According to PBEsol, Li2InRhO4 (space group P2/m) has an isotropic aggregate V_S of 2.752 km s⁻¹ and a Θ_D (elastic) of 425.2 K.

According to PBEsol, MgTlAlSeTe3 (space group P1) has an isotropic aggregate V_S of 1.611 km s⁻¹ and a Θ_D (elastic) of 169.2 K.

According to PBEsol, tetragonal Al3Co4Si (space group P4/mmm) has an isotropic aggregate V_S of 4.076 km s⁻¹ and a Θ_D (elastic) of 606.7 K.

According to r2SCAN+rVV10, orthorhombic ZnSnMg2O4 (space group Pmm2) has an isotropic aggregate V_S of 3.310 km s⁻¹ and a Θ_D (elastic) of 483.9 K.

According to PBEsol, monoclinic InYRbCsO4 (space group P2/m) has an isotropic aggregate V_S of 2.722 km s⁻¹ and a Θ_D (elastic) of 353.4 K.

At the SevenNet-0 (machine-learned potential) level, W3Si5Ge (space group C2) shows an isotropic aggregate V_S of 1.998 km s⁻¹ and a Θ_D (elastic) of 279.8 K.

According to PBEsol, Y2PtAg (space group Amm2) has an isotropic aggregate V_S of 1.776 km s⁻¹ and a Θ_D (elastic) of 211.0 K.

According to PBEsol, triclinic CdAgCuGeS3Se (space group P1) has an isotropic aggregate V_S of 2.064 km s⁻¹ and a Θ_D (elastic) of 248.7 K.

At the PBEsol level, rhombohedral Ag6N2O6SeS (space group R3) shows an isotropic aggregate V_S of 1.213 km s⁻¹ and a Θ_D (elastic) of 168.2 K.

According to PET-OMAD-S (machine-learned potential), trigonal Zr2Ru3Si (space group P-3m1) has an isotropic aggregate V_S of 3.251 km s⁻¹ and a Θ_D (elastic) of 435.5 K.

According to AM05, rhombohedral AuBa2As (space group R-3m) has an isotropic aggregate V_S of 1.466 km s⁻¹ and a Θ_D (elastic) of 146.1 K.

According to PBEsol, orthorhombic InLa3Mg2 (space group Cmmm) has an isotropic aggregate V_S of 1.977 km s⁻¹ and a Θ_D (elastic) of 211.7 K.